Computed values

Crystal; Space group; Functional; Remark; Magnetization M [μ_B/atom]
GaAl₂As₃; No. 61; r2SCAN+rVV10; -; 0.0
CaWO₄; No. 60; DFT (r2SCAN); -; 0.0
MnTi₃O₈; No. 65; r2SCAN+U; -; 0.0
BeGa2O4; R-3; hybrid DFT (HSE06); -; 0.0
tetragonal HfO₂; -; hybrid DFT (HSE06); -; 0.0
Ca₃CdZnAs₂S₂; No. 11; r2SCAN+rVV10; -; 0.0
Na3VCl6; C2; hybrid DFT (HSE06); the magnetic order is undecided; 0.2
CsTi₁₂B₆O₆N₆; No. 189; r2SCAN+rVV10; -; 0.0